Calculated properties

ωB97M-V/C-PCM//B3LYP-D4 predicts that aqueous-phase Ge-O bond scission by HF in the SiGe oxide model cluster Ge(OH)$_{3}$-OSiH$_{3}$ (associative attack at 1 molar etchant, with 3 more water molecules included explicitly) (remark: this method missed its lab check) has a G$_{rel}$ of the reactant complex (RC) at 25 °C, with the infinitely separated reactants set to zero of 28.0 kJ mol⁻¹, a free energy of TS1 with respect to the isolated reactants at 25 °C (Ge–F formation with 2 H transfers) of 38.4 kJ mol⁻¹, a relative free energy ΔG of the adduct IM1 at 25 °C (separated reactants taken as zero) of 19.3 kJ mol⁻¹, a second-intermediate free energy referenced to the free reactants (adduct, 25 °C) of 18.4 kJ mol⁻¹, a ΔG‡ for Ge-O bond cleavage via TS3 measured from the separated reactants at 25 °C of 23.6 kJ mol⁻¹ and a Gibbs free energy change from the separated reactants to the product complex at 25 °C of 23.4 kJ mol⁻¹.
ωB97M-V/SMD//B3LYP-D4 predicts that the aqueous reaction SiF$_{3}$-NH$_{2}$ + HF + H$_{3}$O⁺ (Si–N cleavage, silicon nitride cluster model) (3 additional explicit water molecules, 1 M preassociated etchant, associative pathway) (remark: this method missed its lab check) has a G$_{rel}$ of the reactant complex (RC) at 25 °C, with the infinitely separated reactants set to zero of 33.0 kJ mol⁻¹, a free energy of TS1 with respect to the isolated reactants at 25 °C (Si–F formation with 2 H transfers) of 36.7 kJ mol⁻¹, a relative free energy ΔG of the adduct IM1 at 25 °C (separated reactants taken as zero) of -55.3 kJ mol⁻¹, a ΔG(separated reactants → transition state 2) for forming the Si–O bond at 25 °C of -52.8 kJ mol⁻¹, a second-intermediate free energy referenced to the free reactants (adduct, 25 °C) of -71.9 kJ mol⁻¹ and a Gibbs energy ΔG at 25 °C of the third TS referenced to the separated reactants (Si–N bond rupture accompanied by 2 hydrogen transfers) of 1.1 kJ mol⁻¹.
ωB97M-V/SMD//B3LYP-D4 predicts that the attack of H$_{3}$PO$_{4}$(aq) that breaks the Si–N bond of Si(OH)$_{3}$-NHSiF$_{3}$ (a cluster representing silicon nitride) (associative attack at 1 molar etchant, with 3 more water molecules included explicitly) (remark: this method missed its lab check) has a G$_{rel}$ of the reactant complex (RC) at 25 °C, with the infinitely separated reactants set to zero of 21.3 kJ mol⁻¹, a ΔG$_{TS1}$ relative to the sum of the isolated reactants (Si–O bond making, T = 25 °C) of 41.8 kJ mol⁻¹, a relative free energy ΔG of the adduct IM1 at 25 °C (separated reactants taken as zero) of 34.8 kJ mol⁻¹, a G(TS2) − G(separated reactants) for H transfer at 25 °C of 47.6 kJ mol⁻¹, a second-intermediate free energy referenced to the free reactants (adduct, 25 °C) of 32.2 kJ mol⁻¹ and a ΔG(separated reactants → H-transfer TS3) at 25 °C of 69.7 kJ mol⁻¹.
ωB97M-V/SMD//B3LYP-D4 predicts that Si–Si bond rupture in aqueous medium with OH⁻ as the etching species (silicon represented by the cluster SiH$_{2}$(OH)–Si(OH)$_{3}$) (associative attack at 1 molar etchant, with 3 more water molecules included explicitly) (remark: this method missed its lab check) has a G$_{rel}$ of the reactant complex (RC) at 25 °C, with the infinitely separated reactants set to zero of -17.5 kJ mol⁻¹, a free energy of TS1 with respect to the isolated reactants at 25 °C (Si–O formation with 2 H transfers) of 15.5 kJ mol⁻¹, a relative free energy ΔG of the adduct IM1 at 25 °C (separated reactants taken as zero) of 4.5 kJ mol⁻¹, a ΔG(TS2, Si–Si cleavage) vs. separated reactants at 25 °C of 28.6 kJ mol⁻¹, a G(INT2) − G(separated reactants) at 25 °C (bond broken, new group on the center) of -0.4 kJ mol⁻¹ and a ΔG(separated reactants → H-transfer TS3) at 25 °C of 3.4 kJ mol⁻¹.
ωB97M-V/SMD//B3LYP-D4 gives the cleavage of the Ga–Sb bond by H$_{3}$PO$_{4}$ in water for the GaCl$_{2}$(H$_{2}$O)-SbH$_{2}$ cluster model of GaSb (3 extra explicit H2O, [etchant] = 1 M, direct route, no adduct) (remark: this method missed its lab check; includes the metal's uptake of water; the metal may hold too few waters) a G$_{rel}$ of the reactant complex (RC) at 25 °C, with the infinitely separated reactants set to zero of 9.8 kJ mol⁻¹, a free energy of activation for Ga–O bond formation with Ga–Sb bond cleavage and 2 hydrogen transfers at 25 °C, measured from the isolated reactants of 107.5 kJ mol⁻¹ and a Gibbs free energy change from the separated reactants to the product complex at 25 °C of 2.7 kJ mol⁻¹.
LC-ωPBE-D3(BJ)/SMD//B3LYP-D4 gives Si–O bond cleavage in Si(OSiH$_{3}$)(OH)$_{2}$-OH (a cluster model of SiO$_{2}$) by F⁻ in aqueous solution (associative attack at 1 molar etchant, with 3 more water molecules included explicitly) (remark: this method missed its lab check) a G$_{rel}$ of the reactant complex (RC) at 25 °C, with the infinitely separated reactants set to zero of 12.9 kJ mol⁻¹, a ΔG$_{TS1}$ relative to the sum of the isolated reactants (Si–F bond making, T = 25 °C) of 55.4 kJ mol⁻¹, a free energy ΔG of the reaction intermediate referenced to infinitely separated reactants (adduct, 25 °C) of 33.2 kJ mol⁻¹, a G$_{rel}$ of the second TS (Si–O bond rupture with 2 H transfers, 25 °C, isolated reactants = 0) of 87.4 kJ mol⁻¹ and a Gibbs free energy change from the separated reactants to the product complex at 25 °C of 32.9 kJ mol⁻¹.
PBE0-D3(BJ)/SMD//B3LYP-D4 predicts that the aqueous cleavage of the Si-O bond of Si(OSiH3)2Cl-OSiH3 (a cluster model of SiO2) by HF2⁻ (3 further explicit waters, etchant at 1 mol/L, associative path) (remark: this method missed its lab check) has a G$_{rel}$ of the reactant complex (RC) at 25 °C, with the infinitely separated reactants set to zero of 38.1 kJ mol⁻¹, a ΔG$_{TS1}$ relative to the sum of the isolated reactants (Si–F bond making, T = 25 °C) of 49.9 kJ mol⁻¹, a relative free energy ΔG of the adduct IM1 at 25 °C (separated reactants taken as zero) of 25.6 kJ mol⁻¹, a second-intermediate free energy referenced to the free reactants (adduct, 25 °C) of 42.9 kJ mol⁻¹, a ΔG‡ for Si-O bond cleavage via TS3 measured from the separated reactants at 25 °C of 57.2 kJ mol⁻¹ and a Gibbs free energy change from the separated reactants to the product complex at 25 °C of 4.3 kJ mol⁻¹.
PBE0-D3(BJ)/SMD//B3LYP-D4 gives the aqueous cleavage of the Ge-Ge bond of Ge(GeH3)F2-GeH3 (a cluster model of germanium) by F⁻ (3 further explicit waters, etchant at 1 mol/L, associative path) (remark: this method missed its lab check) a G$_{rel}$ of the reactant complex (RC) at 25 °C, with the infinitely separated reactants set to zero of 33.3 kJ mol⁻¹, a relative free energy ΔG of the adduct IM1 at 25 °C (separated reactants taken as zero) of 20.7 kJ mol⁻¹, a ΔG(separated reactants → transition state 2) for forming the Ge–O bond at 25 °C of 72.4 kJ mol⁻¹, a second-intermediate free energy referenced to the free reactants (adduct, 25 °C) of 68.0 kJ mol⁻¹, a Gibbs energy of the third transition state relative to the separated reactants (Ge-Ge breaks, 25 °C) of 132.5 kJ/mol and a free energy of the third intermediate, with the bond cleaved and a new group attached to the centre, with respect to the isolated reactants at 25 °C of 118.1 kJ mol⁻¹.
ωB97M-V/C-PCM//B3LYP-D4 gives acid hydrolysis of the Ti–O bond in the TiO$_{2}$ cluster model Ti(OH)$_{2}$F-OTi(OH)$_{3}$ by aqueous H$_{3}$O⁺ (explicit solvation by 3 extra waters, 1 molar etchant, hydrolytic mechanism) (remark: this method missed its lab check; includes the metal's uptake of water; the metal may hold too few waters; forms with a further bridge, which can be much lower, were left out) a G$_{rel}$ of the reactant complex (RC) at 25 °C, with the infinitely separated reactants set to zero of 4.6 kJ mol⁻¹, a Gibbs energy of activation Δ‡G from separated reactants (titanium–oxygen bond cleavage, T = 25 °C) of 31.6 kJ mol⁻¹ and a Gibbs free energy change from the separated reactants to the product complex at 25 °C of 31.3 kJ mol⁻¹.
ωB97M-V/C-PCM//B3LYP-D4 gives the aqueous cleavage of the B-O bond of [B(OH)2F-OSiH3]⁻ (a cluster model of borosilicate glass) by H3PO4 (extra explicit H2O: 3, etchant: 1 mol/L, mechanism: dissociative) (remark: this method missed its lab check) a G$_{rel}$ of the reactant complex (RC) at 25 °C, with the infinitely separated reactants set to zero of -9.3 kJ mol⁻¹, a Gibbs energy of the first transition state relative to the separated reactants (B-O breaks and H transfer, 25 °C) of 25.7 kJ/mol, a free-energy change at 25 °C from the separated reactants to the intermediate with the bond broken and the site left vacant of -11.1 kJ mol⁻¹, a ΔG(separated reactants → transition state 2) for forming the B–O bond at 25 °C of 13.3 kJ mol⁻¹ and a Gibbs free energy change from the separated reactants to the product complex at 25 °C of -12.5 kJ mol⁻¹.
LC-ωPBE-D3(BJ)/SMD//B3LYP-D4 gives Si-O bond breaking by HF(aq) plus H$_{3}$O⁺(aq) in SiO$_{2}$ modeled as a Si(OSiH$_{3}$)(OH)F-OSiH$_{3}$ cluster (3 additional explicit water molecules, 1 M preassociated etchant, associative pathway) (remark: this method missed its lab check) a G$_{rel}$ of the reactant complex (RC) at 25 °C, with the infinitely separated reactants set to zero of 29.8 kJ mol⁻¹, a Gibbs energy of activation for TS1 measured from the separated reactants (Si-F formation and H transfer, 25 °C) of 58.9 kJ mol⁻¹, a relative free energy ΔG of the adduct IM1 at 25 °C (separated reactants taken as zero) of 44.1 kJ mol⁻¹, a G(TS2) − G(separated reactants) for H transfer at 25 °C of 43.0 kJ mol⁻¹, a second-intermediate free energy referenced to the free reactants (adduct, 25 °C) of 33.4 kJ mol⁻¹ and a ΔG‡ for Si-O bond cleavage via TS3 measured from the separated reactants at 25 °C of 48.1 kJ mol⁻¹.
ωB97M-V/C-PCM//B3LYP-D4 gives the aqueous cleavage of the Si-N bond of Si(NH2)3-NHSiH3 (a cluster model of silicon nitride) by water (helped by H3PO4) (3 further explicit waters, etchant at 1 mol/L, associative path) (remark: this method missed its lab check) a G$_{rel}$ of the reactant complex (RC) at 25 °C, with the infinitely separated reactants set to zero of -1.0 kJ mol⁻¹, a ΔG$_{TS1}$ relative to the sum of the isolated reactants (Si–O bond making, T = 25 °C) of 17.1 kJ mol⁻¹, a relative free energy ΔG of the adduct IM1 at 25 °C (separated reactants taken as zero) of 3.1 kJ mol⁻¹, a second-intermediate free energy referenced to the free reactants (adduct, 25 °C) of 26.7 kJ mol⁻¹, a Gibbs energy of the third reaction intermediate (adduct) minus the summed Gibbs energies of the individual reactants at 25 °C of -47.8 kJ mol⁻¹ and a ΔG for forming the fourth intermediate, an adduct, from the isolated reactants at 25 °C of -22.0 kJ mol⁻¹.
ωB97M-V/C-PCM//B3LYP-D4 predicts that the cleavage of the Ge–O bond by H$_{2}$O$_{2}$ (O–O bond retained) in water for the GeCl(OH)$_{2}$-OGeH$_{3}$ cluster model of GeO$_{2}$ (associative attack at 1 molar etchant, with 3 more water molecules included explicitly) (remark: this method missed its lab check) has a G$_{rel}$ of the reactant complex (RC) at 25 °C, with the infinitely separated reactants set to zero of 18.7 kJ mol⁻¹, a Gibbs energy of activation for TS1 measured from the separated reactants (Ge-O formation and H transfer, 25 °C) of 45.4 kJ mol⁻¹, a relative free energy ΔG of the adduct IM1 at 25 °C (separated reactants taken as zero) of 35.1 kJ mol⁻¹, a G(TS2) − G(separated reactants) for H transfer at 25 °C of 39.5 kJ mol⁻¹, a second-intermediate free energy referenced to the free reactants (adduct, 25 °C) of 27.6 kJ mol⁻¹ and a ΔG‡ for Ge-O bond cleavage via TS3 measured from the separated reactants at 25 °C of 42.3 kJ mol⁻¹.
ωB97M-V/C-PCM//B3LYP-D4 gives the aqueous cleavage of the Ge-O bond of GeF3-OGe(OH)3 (a cluster model of GeO2) by F⁻ (3 further explicit waters, etchant at 1 mol/L, associative path) (remark: this method missed its lab check) a G$_{rel}$ of the reactant complex (RC) at 25 °C, with the infinitely separated reactants set to zero of 9.8 kJ mol⁻¹, a relative free energy ΔG of the adduct IM1 at 25 °C (separated reactants taken as zero) of -78.0 kJ mol⁻¹, a ΔG(separated reactants → transition state 2) for forming the Ge–O bond at 25 °C of -79.0 kJ mol⁻¹, a second-intermediate free energy referenced to the free reactants (adduct, 25 °C) of -102.4 kJ mol⁻¹, a G(TS3, 3 H transfers) − ΣG(isolated reactants) at 25 °C of -61.0 kJ mol⁻¹ and a Gibbs energy of the third reaction intermediate (adduct) minus the summed Gibbs energies of the individual reactants at 25 °C of -87.9 kJ mol⁻¹.
r²SCAN-D4/SMD//B3LYP-D4 gives the cleavage of the Si–O bond by H$_{2}$SO$_{4}$ in water for the Si(OH)$_{2}$F-OSi(OH)$_{3}$ cluster model of SiO$_{2}$ (3 additional explicit water molecules, 1 M preassociated etchant, associative pathway) (remark: this method missed its lab check) a G$_{rel}$ of the reactant complex (RC) at 25 °C, with the infinitely separated reactants set to zero of 0.8 kJ mol⁻¹, a relative free energy ΔG of the adduct IM1 at 25 °C (separated reactants taken as zero) of 41.5 kJ mol⁻¹, a G(TS2) − G(separated reactants) for H transfer at 25 °C of 64.2 kJ mol⁻¹, a second-intermediate free energy referenced to the free reactants (adduct, 25 °C) of 66.7 kJ mol⁻¹, a ΔG‡ for Si-O bond cleavage via TS3 measured from the separated reactants at 25 °C of 67.8 kJ mol⁻¹ and a Gibbs free energy change from the separated reactants to the product complex at 25 °C of 34.4 kJ mol⁻¹.
PBE0-D3(BJ)/SMD//B3LYP-D4 gives the aqueous cleavage of the Si-Si bond of Si(BH3⁻)(SiH3)(OH)-SiH3 (a cluster model of silicon with boron) by HF (3 further explicit waters, etchant at 1 mol/L, direct path with no adduct) (remark: this method missed its lab check) a G$_{rel}$ of the reactant complex (RC) at 25 °C, with the infinitely separated reactants set to zero of 13.4 kJ mol⁻¹, a Gibbs energy of the first transition state relative to the separated reactants (Si-F forms, Si-Si breaks and 2 H transfers, 25 °C) of 103.1 kJ/mol, a Gibbs free energy change from the separated reactants to the bond-cleaved intermediate bearing a new group on the central atom at 25 °C of 67.3 kJ mol⁻¹ and a Gibbs free energy change from the separated reactants to the product complex at 25 °C of -71.2 kJ mol⁻¹.
PBE0-D3(BJ)/SMD//B3LYP-D4 gives Si–O bond cleavage in Si(OH)$_{2}$F-OSiH$_{3}$ (SiO$_{2}$ cluster model) by HF with H$_{3}$PO$_{4}$ in aqueous solution (3 additional explicit water molecules, 1 M preassociated etchant, associative pathway) (remark: this method missed its lab check) a G$_{rel}$ of the reactant complex (RC) at 25 °C, with the infinitely separated reactants set to zero of 15.3 kJ mol⁻¹, a ΔG$_{TS1}$ relative to the sum of the isolated reactants (Si–F bond making, T = 25 °C) of 45.4 kJ mol⁻¹, a relative free energy ΔG of the adduct IM1 at 25 °C (separated reactants taken as zero) of 23.8 kJ mol⁻¹, a G(TS2) − G(separated reactants) for H transfer at 25 °C of 36.1 kJ mol⁻¹, a second-intermediate free energy referenced to the free reactants (adduct, 25 °C) of 28.9 kJ mol⁻¹ and a Gibbs free energy change from the separated reactants to the product complex at 25 °C of 22.3 kJ mol⁻¹.
LC-ωPBE-D3(BJ)/SMD//B3LYP-D4 predicts that the aqueous cleavage of the Ge-H bond of GeH(GeH3)2-H (a cluster model of germanium) by water (3 further explicit waters, in pure water, direct path with no adduct) (remark: this method missed its lab check) has a G$_{rel}$ of the reactant complex (RC) at 25 °C, with the infinitely separated reactants set to zero of 19.7 kJ mol⁻¹, a free energy barrier measured from the isolated reactants at 25 °C for forming Ge–O and breaking Ge–H with 4 H transfers of 189.4 kJ mol⁻¹ and a Gibbs free energy change from the separated reactants to the product complex at 25 °C of 24.0 kJ mol⁻¹.
DLPNO-CCSD(T)/CBS//B3LYP-D4 plus ωB97M-V/SMD solvation predicts that the Si–Ge oxidation reaction between HO$_{2}$⁻ and the SiH$_{3}$–GeH$_{3}$ molecular cluster model of SiGe in aqueous solution (reactants plus 3 explicit H2O, etchant conc. 1 M, multistep oxidative route) (remark: this method missed its lab check) has a G$_{rel}$ of the reactant complex (RC) at 25 °C, with the infinitely separated reactants set to zero of 18.2 kJ mol⁻¹, a ΔG$_{TS1}$ relative to the sum of the isolated reactants (Si–O bond making, T = 25 °C) of 38.3 kJ mol⁻¹, a free energy ΔG of the reaction intermediate referenced to infinitely separated reactants (adduct, 25 °C) of 15.5 kJ mol⁻¹, a Gibbs free energy change from the free reactants to the second transition state (Ge–O bond forms as the Si–Ge and O–O bonds break) at 25 °C of 38.1 kJ mol⁻¹ and a Gibbs free energy change from the separated reactants to the product complex at 25 °C of -429.8 kJ mol⁻¹.
ωB97M-V/C-PCM//B3LYP-D4 predicts that the cleavage of the Ge–O bond by H$_{2}$O$_{2}$ (O–O bond retained) in water for the GeCl$_{2}$(OH)-OGeH$_{3}$ cluster model of GeO$_{2}$ (associative attack at 1 molar etchant, with 3 more water molecules included explicitly) (remark: this method missed its lab check) has a G$_{rel}$ of the reactant complex (RC) at 25 °C, with the infinitely separated reactants set to zero of 22.1 kJ mol⁻¹, a relative free energy ΔG of the adduct IM1 at 25 °C (separated reactants taken as zero) of 42.1 kJ mol⁻¹, a second-intermediate free energy referenced to the free reactants (adduct, 25 °C) of 32.8 kJ mol⁻¹, a ΔG‡ for Ge-O bond cleavage via TS3 measured from the separated reactants at 25 °C of 51.3 kJ mol⁻¹ and a Gibbs free energy change from the separated reactants to the product complex at 25 °C of 35.8 kJ mol⁻¹.
LC-ωPBE-D3(BJ)/SMD//B3LYP-D4 gives the breaking of a residual Si–Cl bond in SiO$_{2}$ (modeled as a Si(OSiH$_{3}$)$_{2}$(OH)-Cl cluster) by HF$_{2}$⁻ in water (3 extra explicit H2O, [etchant] = 1 M, direct route, no adduct) (remark: this method missed its lab check) a G$_{rel}$ of the reactant complex (RC) at 25 °C, with the infinitely separated reactants set to zero of 23.0 kJ mol⁻¹, a Gibbs free energy of the transition state (Si–F formation, Si–Cl cleavage) relative to the separated reactants at 25 °C of 46.3 kJ mol⁻¹ and a Gibbs free energy change from the separated reactants to the product complex at 25 °C of -37.2 kJ mol⁻¹.
ωB97M-V/C-PCM//B3LYP-D4 gives the aqueous cleavage of the Si-N bond of Si(NH2)2F-NHSiH3 (a cluster model of silicon nitride) by NH3 (3 further explicit waters, etchant at 1 mol/L, associative path) (remark: this method missed its lab check) a G$_{rel}$ of the reactant complex (RC) at 25 °C, with the infinitely separated reactants set to zero of 29.7 kJ mol⁻¹, a relative free energy ΔG of the adduct IM1 at 25 °C (separated reactants taken as zero) of 32.9 kJ mol⁻¹, a G(TS2) − G(separated reactants) for H transfer at 25 °C of 33.6 kJ mol⁻¹, a second-intermediate free energy referenced to the free reactants (adduct, 25 °C) of -14.6 kJ mol⁻¹, a Gibbs energy ΔG of transition state 3 (silicon–nitrogen bond formation) at 25 °C with respect to the reactants at infinite separation of 50.6 kJ mol⁻¹ and a Gibbs energy of the third reaction intermediate (adduct) minus the summed Gibbs energies of the individual reactants at 25 °C of 41.1 kJ mol⁻¹.
PBE0-D3(BJ)/SMD//B3LYP-D4 predicts that the aqueous cleavage of the Si-Si bond of SiH2(OH)-SiF3 (a cluster model of silicon) by OH⁻ (3 further explicit waters, etchant at 1 mol/L, associative path) (remark: this method missed its lab check) has a G$_{rel}$ of the reactant complex (RC) at 25 °C, with the infinitely separated reactants set to zero of -24.2 kJ mol⁻¹, a free energy of TS1 with respect to the isolated reactants at 25 °C (Si–O formation with 2 H transfers) of 22.8 kJ mol⁻¹, a relative free energy ΔG of the adduct IM1 at 25 °C (separated reactants taken as zero) of -22.8 kJ mol⁻¹, a ΔG(TS2, Si–Si cleavage) vs. separated reactants at 25 °C of -13.5 kJ mol⁻¹, a G(INT2) − G(separated reactants) at 25 °C (bond broken, new group on the center) of -52.5 kJ mol⁻¹ and a Gibbs energy of the third transition state relative to the separated reactants (2 Si-O bonds form and H transfer, 25 °C) of -3.4 kJ/mol.
LC-ωPBE-D3(BJ)/SMD//B3LYP-D4 gives the aqueous oxidation of the Ge-Si bond of GeH(SiH3)F-SiH3 (a cluster model of SiGe) by peracetic acid (3 further explicit waters, etchant at 1 mol/L, multistep oxidation) (remark: this method missed its lab check) a G$_{rel}$ of the reactant complex (RC) at 25 °C, with the infinitely separated reactants set to zero of 19.7 kJ mol⁻¹, a free energy of TS1 with respect to the isolated reactants at 25 °C (Si–O formation with 3 H transfers) of 79.8 kJ mol⁻¹, a G$_{rel}$ (intermediate, scissile bond intact, 25 °C, zero at separated reactants) of 83.4 kJ mol⁻¹, a Gibbs energy of the second transition state relative to the separated reactants (Ge-O forms, Ge-Si breaks, O-O breaks and H transfer, 25 °C) of 108.3 kJ/mol and a Gibbs free energy change from the separated reactants to the product complex at 25 °C of -430.1 kJ mol⁻¹.